First-principles data

Crystal, Space group, System, Method, Remark, Mean distance from the Ti site to its 6 nearest neighbours [Å]
TiSnSe₂Te₂, C2/m, -, GGA-PBEsol, -, 2.626
Ti₃PtS₄Se₂Te₂, P1, lattice parameters set to Sn₃PtS₄Se₂Te₂ values, rVV10, "doubtful: a control may not isolate what it is meant to, or may not be quite as described", 2.661
Ti4S5Se3, Pm, -, rVV10, -, 2.496